First-principles data

| crystal | space group | system | functional | remark | result |
|---|---|---|---|---|---|
| amorphous SiO2 with 4.1 OH/nm² | - | reaction O-H* + Hf(NMe2)4 → O-Hf(NMe2)3* + HNMe2 (Hf(NMe2)4 = tetrakis(dimethylamido)hafnium) at a full inhibitor layer of tris(dimethylamino)(methyl)silane (bound by SiMe(NMe2)3 + H* → SiC5H15N2* + C2H7N; 1.4 per nm²), 1.45 nm² supercell | r2SCAN+rVV10 | not checked against measurements; one patch of a glass that a learned potential made; the slab has a lower form | transition-state energy referenced to the reactants at infinite separation -0.46 eV; activation energy Ea referenced to the adsorbed state 0.49 eV; ΔE, separated reactants → adsorbed products -1.21 eV; reaction energy from the separated reactants to the separated products -0.84 eV |
| SeF4 + O⁺ dissociation channel of isolated SeOF4⁺ | - | - | ωB97M-V//ωB97X-D3(BJ) | not checked against measurements | reaction energy for dissociation at 0 K 3.36 eV |
| isolated slab with 6 metal-atom layers built from bulk P21/c HfO2 in the (001) orientation | - | 1 O replaced by NH on each surface per 26 Å² cell | HSE06 on r2SCAN+rVV10 geometries | not checked against measurements | E_surf (mean of both faces, relative to the crystal and free NH3 and H2O at 0 K) 2.22 J/m2; relative energy ΔE with the bulk m-phase (P21/c) and isolated NH3 and H2O at 0 K as reference states 609.5 meV per cation; energy per O-to-NH exchange on the clean film by reaction with NH3 and loss of H2O (products minus reactants) 1.004 eV |
| gas-phase dissociative ionization e⁻ + Mo(NtBu) → Mo + NtBu⁺ (rearranged) + 2 e⁻ | - | - | B2GP-PLYP-D3(BJ)//ωB97X-D3(BJ) | not checked against measurements; a ground state's spin is unsure; spin-contaminated | thermodynamic threshold (T = 0 K) 9.73 eV |
| amorphous Hf2Si2O5N2 | - | reaction Si-N + HF → Si-F + H-N of one molecule with one Si-N bond, at one 1.7 Å bond picked as typical, with the attacked Si bonded to 2 O and 2 N, and the leaving N to 3 Si at angles of 122° and 123° to the bond, at the transition state | r2SCAN+rVV10 | a learned potential made the glass; the attacked bond doesn't fully break; a higher saddle may lie on the way | wavenumber of the imaginary mode with the remaining glass immobilised 192 1/cm; Si–N distance for the scissile bond (attacked to departing atom) 1.78 angstrom; r(Si_attacked–F_molecule) 2.08 angstrom; F–H distance (F from the molecule, H the transferred atom) 1.36 angstrom; distance d(N–H) between the leaving and transferred atoms 1.15 angstrom |
| MgO | - | H_O | DD-RSH-CAM | this method missed its lab check | maximum stable charge state, q_max 1 e; lowest stable defect charge state -1 e |
| reaction HI* + O* → OH* + I* on Al-terminated θ-CuAl2(001) | - | - | harmonic transition-state theory on r2SCAN+rVV10//rev-vdW-DF2 | the same calculation in rev-vdW-DF2 missed its lab check on barriers; a lower minimum than the products' lies just after the saddle | log10 of the reverse rate coefficient in s⁻¹ per surface site at 300 °C, for unit coverages of the reacting species 3.1 |
| hydroxylated m-ZrO2(-111) surface (4.5 bridging OH/nm²) | - | reaction Ru(tmm)(CO)3 → RuC7H6O3* (in which its C bonds to the surface's O; Ru(tmm)(CO)3 = tricarbonyl(trimethylenemethane)ruthenium), 1.33 nm² supercell | optB88-vdW//r2SCAN+rVV10 | not checked against measurements | energy of the adsorbed products relative to the separated reactants, with surface annealing -0.47 eV |
| the gas-phase dissociation AlF3(NCMe) → AlF3 + MeCN | - | NCMe: acetonitrile | PBE0-D3(BJ)//ωB97X-D3(BJ) | not checked against measurements | BDE at 0 K 1.37 eV |
| gas-phase dissociative electron attachment e⁻ + CH2Ph → C7H6⁻ (SMILES [CH]c1ccccc1) + H | - | parent molecule: benzyl radical | PBE0-D3(BJ)//ωB97X-D3(BJ) | not checked against measurements | thermodynamic threshold (T = 0 K) 3.58 eV |
| electron-impact ion-pair formation from gas-phase InOI giving InI⁺ and O⁻ | - | - | B2GP-PLYP-D3(BJ)//ωB97X-D3(BJ) | not checked against measurements | thermodynamic threshold (T = 0 K) 9.73 eV |
| VSi2 | #180 | complex of one Si atom on an V site and one V vacancy | r2SCAN + transition-state theory with r2SCAN vibrations | this method missed its lab check on diffusion in compounds; a lower path may exist; uses lower magnetic states in which it wasn't relaxed | log10 of the defect diffusivity in the basal plane in cm²/s at 300 °C -41.0 |
| sinoite (Si2N2O) | - | P_Si, charge state -1 | r²SCAN | - | Q_Si (Bader, single atom at r = 3.4 Å from the defect centre) 3.11 e; Q_O (Bader, single atom at r = 3.4 Å from the defect centre) -1.64 e; Q_N (Bader, single atom at r = 3.5 Å from the defect centre) -2.31 e; Q_Si (Bader, single atom at r = 3.6 Å from the defect centre) 3.11 e; Q_O (Bader, single atom at r = 3.9 Å from the defect centre) -1.64 e; Q_O (Bader, single atom at r = 4.0 Å from the defect centre) -1.64 e |
| Mg(0001) substrate with a pseudomorphic W coating | - | 3-monolayer film | r2SCAN+rVV10 | - | vacuum level relative to the Fermi level 4.69 eV; minimum first-layer–substrate Mg distance 2.91 angstrom; top-layer spin magnetic moment per atom (Hirshfeld, absolute value) 0.00 Bohr magnetons; top-layer d-band center, εd − EF 0.29 eV |
| monoclinic (P21/c) HfO2 with Gd on 12.5% of the cation sites and compensating vacancies on 3.12% of the O sites | - | stress-free, one quasi-random Hf28Gd4O62 cell | HSE06 | not checked against measurements | smallest pseudocubic lattice constant 5.180 angstrom; median of the three pseudocubic lattice parameters 5.210 angstrom; pseudocubic long-axis length 5.336 angstrom |
| clean (0001) surface of cobalt | - | reaction Ru(tmm)(CO)3 → C7H5O3Ru* + H* (by C-H scission; Ru(tmm)(CO)3 = tricarbonyl(trimethylenemethane)ruthenium) at a full inhibitor layer of (dimethylamino)trimethylsilane (bound by SiMe3(NMe2) → SiC5H14N* + ½ H2; 2.0 per nm²), 1.47 nm² supercell | r2SCAN+rVV10 | not checked against measurements; the inhibitors move aside, over an unknown barrier | ΔE, separated reactants → adsorbed products -1.54 eV |
| Ir | #225 | sheared along [11-2] on the (111) plane with hydrostatic pressure held at 4 GPa, remaining stresses relaxed, stress and strain referenced to the hydrostatically compressed crystal | r²SCAN | - | minimum eigenvalue of the acoustic tensor at 7% shear strain 153.1 GPa; minimum eigenvalue of the acoustic tensor at 10.5% shear strain 100.8 GPa |
| Mg_Ga–Hf_Ga complex at a (10-10)-oriented 180° domain wall in wurtzite-phase GaN | - | zigzag-type inversion domain wall (IDB*), charge 0, defect occupying (0.333, 0.667, 0) and (-0.667, -0.333, 0) of the non-polar reference cell, one per 99 Å² of wall | HSE06 on r2SCAN+rVV10 geometries | not checked against measurements | defect binding energy at the domain wall, where positive values favour binding 0.149 eV; abs(E_domain 1 − E_domain 2) of the defect 0.000 eV |
| monoclinic ZrO2 of space group P21/c doped with La (3.12% of cation sites) and Y (3.12% of cation sites), compensated by vacancies on 1.56% of O sites | - | σ = 0, single SQS configuration, Zr30LaYO63 | r2SCAN+rVV10 | - | CN_eff(O) 3.4; d_mean(O), bond length 2.147 angstrom |
| Ru(EtCp)2 adsorbed on bare amorphous InGaZnO4 | - | coverage 0.86 × 10¹⁴ cm⁻², molecular state | r2SCAN+rVV10 | one small patch, and a learned potential made the glass; a bond of the surface opens | net charge of the adsorbed species by Bader partitioning 0.37 e; ΔE_vac on adsorption -1.94 eV |
| ZrO2 in the tetragonal P42/nmc structure with Gd replacing 6.25% of the cations, charge-balanced by vacancies on 1.56% of the O sites | - | coherent with the (001) plane of the polar phase at -2% biaxial strain, in its own most stable orientation, one SQS supercell (Zr30Gd2O63) | r2SCAN+rVV10 | - | volume per cation 33.18 Å³; mean of the two in-plane normal stresses (positive in tension) -6.3 GPa |
| gallium zinc oxide (amorphous, 1 Ga per 5 Zn) | - | Zn atom (neighbours O at 1.93, 1.99 and 2.01 Å; nearest metal Zn at 2.81 Å; 2.44 Å from the defect) at an O vacancy holding one H (charge 0; as H on metal; the missing O was bonded to 5 Zn; nearest metals Zn at 2.0 Å, Zn at 2.2 Å, Zn at 2.2 Å, Zn at 2.4 Å and Zn at 2.4 Å) | r²SCAN | not checked against measurements; a learned potential made the glass; it may ionize in a larger cell; the isotropic part lacks core polarization; this form is never the stable one in HSE06 | isotropic HFCC of ⁶⁷Zn 226 MHz; principal ⁶⁷Zn hyperfine coupling constant of smallest magnitude 216 MHz; intermediate-magnitude principal value of the ⁶⁷Zn hyperfine tensor 218 MHz; principal ⁶⁷Zn HFCC (largest in magnitude) 243 MHz |
| GaAl7N8 | #8 | C_N, ordered alloy, substitution at a 2a site surrounded by 3 aluminum and 1 gallium atoms, on average 1.91 Å away | HSE06 | this charge state isn't settled | d_min(C–N), q = +4 1.19 angstrom; displacement of C from the lattice site in charge state +4 2.15 angstrom; d_min(C–Al), q = +1 1.97 angstrom; displacement of C from the lattice site in charge state +1 0.07 angstrom; d_min(C–Al), q = 0 1.94 angstrom; displacement of C from the lattice site in charge state 0 0.04 angstrom |
| Cr3Si-type Mo3Si | - | structure optimized with r2SCAN | HSE06 + Boltzmann transport with a constant mean free path | the same calculation in r2SCAN missed its lab check; the mean Hall coefficient's sign depends on the scattering that is assumed | weak-field ordinary Hall coefficient at 295 K -0.556 ×10⁻¹⁰ m³/C |